Calculated properties

2×1-reconstructed Si(001), otherwise H-terminated, reaction Si3H8(g) → SiH(SiH3)2* + H* (dissociative adsorption) at the two atoms of one dimer (bare Si and bare Si), A = 2.36 nm² per surface cell by r2SCAN+rVV10 (remark: not checked against measurements) → E_ads of the unreacted molecule (negative = bound) -0.60 eV, E_rxn (product vs. separated reactants) -2.69 eV
α-quartz SiO2(0001) at a coverage of 9.7 F nm⁻², etch step (*O)2SiF2 + FNO(g) → (*O)SiF3 + *ONO (FNO breaking the Si-O back bond), simulation cell of 1.44 nm² by HSE06-D3(BJ)//r2SCAN+rVV10 with a CCSD(T) cluster correction (remark: not checked against measurements) → adsorption energy ΔE_ads of the unreacted species (more negative = more strongly bound) -0.15 eV, energy of reaction (infinitely separated reactants to product) 0.30 eV
bare wz-ZnO(10-10), ligand transfer O* + CCl4 → O-CCl3* + Cl*, which hands Cl to a top Zn atom (originally bonded to 3 O), surface area of 1.34 nm² per cell by HSE06-D3(BJ)//r2SCAN+rVV10 (remark: not checked against measurements) → adsorption energy E_ads prior to reaction, with negative values for exothermic adsorption -0.79 eV
H-covered Si(001)-2×1, with one C atom just under the site, reaction Si2H6(g) + H* → SiH3* + SiH4(g) (exchange with a surface group; the molecule's Si atom gives one of its own H atoms to the leaving group, and takes the surface's) at a surface Si atom, 2.36 nm² cell by HSE06-D3(BJ)//r2SCAN+rVV10 (remark: not checked against measurements) → E_ads of the unreacted molecule (negative = bound) -0.48 eV, reaction energy with both reactants and products at infinite separation -0.27 eV, ΔE_rxn from the separated reactants to the adsorbed products, prior to desorption -0.50 eV, energy of desorption of the gaseous product 0.22 eV
Ge(111) with a single hydrogen atom chemisorbed on each first-layer germanium atom, etch step (*Ge)SiHF2 + HCl(g) → *GeH + SiHClF2(g) (HCl breaking the last Si-Ge back bond), simulation cell of 1.25 nm² by HSE06-D3(BJ)//r2SCAN+rVV10 with a CCSD(T) cluster correction (remark: not checked against measurements) → adsorption energy ΔE_ads of the unreacted species (more negative = more strongly bound) -0.20 eV, E_rxn (non-interacting products minus non-interacting reactants) -0.68 eV, ΔE (separated reactants → adsorbed products) -0.89 eV, desorption energy E_des of the volatile product 0.21 eV
β-Si3N4(0001) with 6.0 NH2 and 6.0 NH per nm², reaction N-H* + Si(nPr)(OMe)3 → N-Si(nPr)(OMe)2* + MeOH (first ligand exchange), 1.50 nm² cell by RPBE//r2SCAN+rVV10 (remark: not checked against measurements) → E_ads of the unreacted molecule (negative = bound) 0.27 eV, reaction energy with both reactants and products at infinite separation 0.78 eV, E(separated products, best site found) − E(separated reactants) 0.70 eV, ΔE_rxn from the separated reactants to the adsorbed products, prior to desorption 0.83 eV, energy of desorption of the gaseous product -0.05 eV
2×1-reconstructed Si(001), otherwise H-terminated, reaction BH3(g) → BH2* + H* (dissociative adsorption; BH2 goes to the Ge atom and H to the Si atom) at the two atoms of one dimer (bare Si and bare Ge), A = 2.36 nm² per surface cell by rev-vdW-DF2//r2SCAN+rVV10 (remark: not checked against measurements) → E_ads of the unreacted molecule (negative = bound) -1.74 eV
(11-20) face of alpha-AlF3, ligand transfer F* + Si(CH3)4 → CH3* + SiF(CH3)3, which hands CH3 to a top Al atom (originally bonded to 5 F), surface area of 1.39 nm² per cell by rev-vdW-DF2//r2SCAN+rVV10 (remark: not checked against measurements) → adsorption energy E_ads prior to reaction, with negative values for exothermic adsorption -0.51 eV, energy of the separated products relative to the separated reactants 0.16 eV, ΔE_rxn (separated reactants → adsorbed products, before desorption) -0.49 eV, ΔE_des of the gaseous product 0.66 eV